[MEAM (force field)] TiAl3-type VPt3, ε_[110] = +0.75%, uniaxial (remark: without LO-TO splitting): highest zone-center phonon = 317 cm-1
[r²SCAN+rVV10] GePbC3 (R-3m): volume = 13 Å³/atom
[optB88-vdW] TiMoN (P4/nmm), lattice parameters set to HfMoN values: density of states within about 0.2 eV of the Fermi level = 0.641 states/eV per atom
[optB88-vdW] Ga2SeTe2 (R-3m): density of states within about 0.2 eV of the Fermi level = 0.396 states/eV per atom
[vdW-DF-cx] HfCdZn (P4/nmm): density of states within about 0.2 eV of the Fermi level = 0.489 states/eV per atom
[DFT-PBEsol] MnPb2 (I4/mcm) (remark: not the ground state): bulk modulus = 45 GPa
[DFT-PBEsol] CoAl4 (I4/mmm), [110], [001] shear strain component = +2.25%: density of states within about 0.2 eV of the Fermi level = 0.432 states/eV per atom, Drude plasma energy (mean over directions) = 6.569 eV, resistivity times mean free path, ρλ (mean over directions) = 9.287 10⁻¹⁶ Ω m², energy relative to the unstrained cell = 1.201 meV/atom, shear stress = 1.179 GPa
[PET-OMat-S (machine-learned potential)] HfTiNi6 (P-6m2) (remark: without LO-TO splitting): highest zone-center phonon = 268 cm-1
[PBEsol+SOC] CoRu2Cu (P4/mmm): density of states within about 0.4 eV of the Fermi level = 1.295 states/eV per atom, largest spin moment on one atom = 0.710 μB, largest orbital moment on one atom, in size = 0.027 μB
[DFT-r2SCAN] V2Ni (Fmmm), +2% (010) biaxial strain, out-of-plane dimension fixed: lowest optical phonon at the zone centre (negative if imaginary) = 138.0 cm⁻¹
[DFT-r2SCAN] SnSi3Ge4 (Pm): lattice constant a = 5.704 Å, lattice constant b = 4.024 Å, lattice constant c = 8.051 Å, density = 4.434 g/cm³, mean distance to the nearest neighbour = 2.422 Å, β of the conventional cell = 90.05 °
[DFT-r2SCAN] Ag3In (P-6m2), lattice parameters set to Ag3Al values: theoretical band gap = 0.0 eV